Simulation summary

Formula & Space group & Method & Result \\
\hline
tetragonal Ac$_2$MgGa$_7$ & P$\bar{4}$m2 & r2SCAN meta-GGA & imaginary dielectric function ε$_2$ (interband only) at 0.5 eV 81; imaginary dielectric function ε$_2$ (interband only) at 0.75 eV 52; imaginary dielectric function ε$_2$ (interband only) at 1 eV 37; imaginary dielectric function ε$_2$ (interband only) at 1.25 eV 35; imaginary dielectric function ε$_2$ (interband only) at 1.5 eV 33; imaginary dielectric function ε$_2$ (interband only) at 2 eV 28 \\
orthorhombic La$_3$Cu$_4$P$_4$ & Immm & r2SCAN meta-GGA & mean Bader effective charge Q$_B$ of La 1.48 e; mean Bader effective charge Q$_B$ of Cu -0.05 e; mean Bader effective charge Q$_B$ of P -1.06 e \\
tetragonal Sc$_3$MgPd$_2$ & P4/mmm & r2SCAN meta-GGA & V$_{zz}$(Mg) 0.64 ×10²¹ V/m²; asymmetry parameter η of the Mg EFG tensor 0.00; Mg quadrupolar coupling constant C$_Q$ (absolute value) 3.10 MHz; highest ν$_{NQR}$(Mg) 0.930 MHz; V$_{zz}$(Pd) -1.88 ×10²¹ V/m²; asymmetry parameter η of the Pd EFG tensor 0.00 \\
Sc5Zr4Zn & P4/mmm & r2SCAN meta-GGA & plasma energy ħω_p 2.60 eV; r.m.s. Fermi speed 2.40 ×10⁵ m/s; interconnect figure of merit ρλ 19.3 ×10⁻¹⁶ Ω m²; lowest Drude plasma frequency 1.42 eV; maximum plasma frequency 3.03 eV; resistivity–mean free path product along the best axis 14.5 ×10⁻¹⁶ Ω m² \\